- KEuSiS4 [No. 4]: vdW-DF2 E_f -1.41 eV/atom
- cubic perovskite potassium cobalt fluoride: revTPSS E_f -2.16 eV/atom